- Ge:Si (Fd-3m, 3.12 at.% substitutional, N_Si = 1.4×10²¹ cm⁻³), periodic array of neutral dopants, at the undoped r2SCAN lattice, no spin-orbit coupling, conduction band edge taken at L: LAK on r²SCAN geometries (remark: not checked against measurements) cell volume times rms matrix element of the dopant potential between conduction states separated by 1.11 Å⁻¹ and lying 0.03 eV from the band edge 19 eV Å³
- β-Ga2O3 (C2/m) with F on 1.67% of the O sites (9.5×10²⁰ cm⁻³), periodic array of neutral dopants, site beside 3 Ga (1 of them tetrahedral), at the undoped r2SCAN lattice, site symmetry m, no spin-orbit coupling: TASK on r²SCAN geometries (remark: not checked against measurements; another form is close in energy, and other methods may prefer it) cell volume times rms matrix element of the dopant potential between conduction states separated by 0.67 Å⁻¹ and lying 1.19 eV from the band edge 53 eV Å³
- Si:Bi (Fd-3m, [Bi] = 2.3×10²⁰ cm⁻³, 0.463% of Si sites), periodic array of neutral dopants, at the undoped r2SCAN lattice, no spin-orbit coupling: r2SCAN meta-GGA (remark: not checked against measurements) cell volume times rms matrix element of the dopant potential between conduction states separated by 0.39 Å⁻¹ and lying 0.00 eV from the band edge 74 eV Å³
- rhombohedral InGaZnO4 (R3m) with La substituting for 25% of the Zn (3.1×10²¹ dopants per cm³), crystal with Ga and Zn in separate layers, periodic array of neutral dopants, at the undoped r2SCAN lattice, no spin-orbit coupling: TASK on r²SCAN geometries (remark: not checked against measurements) cell volume times rms matrix element of the dopant potential between conduction states separated by 1.12 Å⁻¹ and lying 2.69 eV from the band edge 52 eV Å³
- Si:Sn (Fd-3m, [Sn] = 9.2×10²⁰ cm⁻³, 1.85% of Si sites), periodic array of neutral dopants, at the undoped r2SCAN lattice, no spin-orbit coupling: HSE06 on r²SCAN geometries (remark: not checked against measurements) cell volume times rms matrix element of the dopant potential between conduction states separated by 1.09 Å⁻¹ and lying 0.14 eV from the band edge 6 eV Å³
- hexagonal SiC (4H, P6₃mc) with 1.3×10²¹ Sb atoms/cm³ occupying 2.78% of the C positions, periodic array of neutral dopants, site beside 4 Si (hexagonal), at the undoped r2SCAN lattice, site symmetry 3m, no spin-orbit coupling: r2SCAN meta-GGA (remark: not checked against measurements; another form is close in energy, and other methods may prefer it) cell volume times rms matrix element of the dopant potential between conduction states separated by 0.79 Å⁻¹ and lying 0.40 eV from the band edge 100 eV Å³
- SnO2 (P42/mnm) with Zr on 6.25% of the Sn sites (1.7×10²¹ cm⁻³), periodic array of neutral dopants, at the undoped r2SCAN lattice, no spin-orbit coupling: TASK on r²SCAN geometries (remark: not checked against measurements) cell volume times rms matrix element of the dopant potential between conduction states separated by 0.82 Å⁻¹ and lying 1.90 eV from the band edge 51 eV Å³
- Bi-doped 3C-SiC (F-43m) with 3.7% of the C sites substituted (1.8×10²¹ cm⁻³), periodic array of neutral dopants, at the undoped r2SCAN lattice, no spin-orbit coupling: LAK on r²SCAN geometries (remark: not checked against measurements) cell volume times rms matrix element of the dopant potential between conduction states separated by 0.96 Å⁻¹ and lying 0.89 eV from the band edge 170 eV Å³
- Te-doped 3C-SiC (F-43m) with 3.12% of the C sites substituted (1.5×10²¹ cm⁻³), periodic array of neutral dopants, at the undoped r2SCAN lattice, no spin-orbit coupling: r2SCAN meta-GGA (remark: not checked against measurements) cell volume times rms matrix element of the dopant potential between conduction states separated by 1.44 Å⁻¹ and lying 0.00 eV from the band edge 180 eV Å³
- carbon-doped Si3Ge (P-4m2) containing 2.5×10²⁰ cm⁻³ of substitutional C_Ge (2.08% of that sublattice), ordered alloy, periodic array of neutral dopants, at the undoped r2SCAN lattice, no spin-orbit coupling: TASK on r²SCAN geometries (remark: not checked against measurements) cell volume times rms matrix element of the dopant potential between conduction states separated by 0.38 Å⁻¹ and lying 0.18 eV from the band edge 130 eV Å³
- rhombohedral InGaZnO4 (R3m) with Al substituting for 25% of the In (3.1×10²¹ dopants per cm³), crystal with Ga and Zn in separate layers, periodic array of neutral dopants, at the undoped r2SCAN lattice, no spin-orbit coupling: HSE06 on r²SCAN geometries (remark: not checked against measurements) cell volume times rms matrix element of the dopant potential between conduction states separated by 1.12 Å⁻¹ and lying 2.69 eV from the band edge 20 eV Å³
- ZnO:Sb (P6₃mc) with [Sb] = 8.8×10²⁰ cm⁻³ (2.08% of Zn sites), periodic array of neutral dopants, at the undoped r2SCAN lattice, site symmetry 3m, no spin-orbit coupling: HSE06 on r²SCAN geometries (remark: not checked against measurements; another form is close in energy, and other methods may prefer it) cell volume times rms matrix element of the dopant potential between conduction states separated by 0.60 Å⁻¹ and lying 1.05 eV from the band edge 97 eV Å³
- P42/mnm phase of SnO2 in which hydrogen substitutes for 1.04% of the oxygen atoms (5.7×10²⁰ dopants per cm³), periodic array of neutral dopants, at the undoped r2SCAN lattice, no spin-orbit coupling: LAK on r²SCAN geometries (remark: not checked against measurements) cell volume times rms matrix element of the dopant potential between conduction states separated by 0.57 Å⁻¹ and lying 1.07 eV from the band edge 210 eV Å³
- tin-doped Si3Ge (P-4m2) containing 1.9×10²⁰ cm⁻³ of substitutional Sn_Ge (1.56% of that sublattice), ordered alloy, periodic array of neutral dopants, at the undoped r2SCAN lattice, no spin-orbit coupling: TASK on r²SCAN geometries (remark: not checked against measurements) cell volume times rms matrix element of the dopant potential between conduction states separated by 0.40 Å⁻¹ and lying 0.20 eV from the band edge 2 eV Å³
- heavily doped InAs (F-43m) with 3.12% substitution of In by Si ([Si] = 5.6×10²⁰ cm⁻³), periodic array of neutral dopants, at the undoped r2SCAN+rVV10 lattice, no spin-orbit coupling: LAK on r²SCAN geometries (remark: not checked against measurements) cell volume times rms matrix element of the dopant potential between conduction states separated by 0.90 Å⁻¹ and lying 1.27 eV from the band edge 220 eV Å³
- P63mc phase of ZnO incorporating 1.2×10²¹ Sr atoms per cm³ in place of 2.78% of its Zn atoms, periodic array of neutral dopants, at the undoped r2SCAN lattice, no spin-orbit coupling: HSE06 on r²SCAN geometries (remark: not checked against measurements) cell volume times rms matrix element of the dopant potential between conduction states separated by 0.60 Å⁻¹ and lying 1.05 eV from the band edge 59 eV Å³
- β-Ga2O3 (C2/m) containing Sn_Ga defects at 9.5×10²⁰ cm⁻³ (2.5% of all Ga sites), periodic array of neutral dopants, site beside 6 O, at the undoped r2SCAN lattice, no spin-orbit coupling: LAK on r²SCAN geometries (remark: not checked against measurements) cell volume times rms matrix element of the dopant potential between conduction states separated by 0.67 Å⁻¹ and lying 1.19 eV from the band edge 77 eV Å³
- P63mc 4H-SiC with 0.781% substitution of C by As (3.8×10²⁰ cm⁻³), periodic array of neutral dopants, site beside 4 Si (hexagonal), at the undoped r2SCAN lattice, site symmetry 3m, no spin-orbit coupling: TASK on r²SCAN geometries (remark: not checked against measurements; another form is close in energy, and other methods may prefer it) cell volume times rms matrix element of the dopant potential between conduction states separated by 1.18 Å⁻¹ and lying 0.00 eV from the band edge 160 eV Å³
- ZnO (P63mc) with F on 2.78% of the O sites (1.2×10²¹ cm⁻³), periodic array of neutral dopants, at the undoped r2SCAN lattice, no spin-orbit coupling: r2SCAN meta-GGA (remark: not checked against measurements) cell volume times rms matrix element of the dopant potential between conduction states separated by 0.60 Å⁻¹ and lying 1.05 eV from the band edge 29 eV Å³
- Ge (Fd-3m) with Bi on 1.56% of the Ge sites (6.8×10²⁰ cm⁻³), periodic array of neutral dopants, at the undoped r2SCAN lattice, no spin-orbit coupling, conduction band edge taken at L: TASK on r²SCAN geometries (remark: not checked against measurements) cell volume times rms matrix element of the dopant potential between conduction states separated by 0.96 Å⁻¹ and lying 0.02 eV from the band edge 31 eV Å³
- 4H-SiC (P63mc) with P on 2.08% of the C sites (1.0×10²¹ cm⁻³), periodic array of neutral dopants, site beside 4 Si (hexagonal), at the undoped r2SCAN lattice, site symmetry 3m, no spin-orbit coupling: LAK on r²SCAN geometries (remark: not checked against measurements; another form is close in energy, and other methods may prefer it) cell volume times rms matrix element of the dopant potential between conduction states separated by 1.18 Å⁻¹ and lying 0.00 eV from the band edge 57 eV Å³
- Lu-doped In2O3 (Ia-3, 9.5×10²⁰ cm⁻³, 3.12% of In sites substituted), periodic array of neutral dopants, site beside 6 O, at the undoped r2SCAN lattice, site symmetry 2, no spin-orbit coupling: TASK on r²SCAN geometries (remark: not checked against measurements; another form is close in energy, and other methods may prefer it) cell volume times rms matrix element of the dopant potential between conduction states separated by 0.62 Å⁻¹ and lying 1.21 eV from the band edge 54 eV Å³
- P63mc 4H-SiC with 0.781% substitution of Si by P (3.8×10²⁰ cm⁻³), periodic array of neutral dopants, site beside 4 C (quasi-cubic), at the undoped r2SCAN lattice, site symmetry 3m, no spin-orbit coupling: r2SCAN meta-GGA (remark: not checked against measurements; another form is close in energy, and other methods may prefer it) cell volume times rms matrix element of the dopant potential between conduction states separated by 1.18 Å⁻¹ and lying 0.00 eV from the band edge 19 eV Å³
- SnO2 (P42/mnm) doped on the O site at an atomic ratio Cl/(Cl+O) of 2.08% (1.1×10²¹ cm⁻³), periodic array of neutral dopants, at the undoped r2SCAN lattice, site symmetry mm2, no spin-orbit coupling: TASK on r²SCAN geometries (remark: not checked against measurements; another form is close in energy, and other methods may prefer it) cell volume times rms matrix element of the dopant potential between conduction states separated by 0.65 Å⁻¹ and lying 1.50 eV from the band edge 58 eV Å³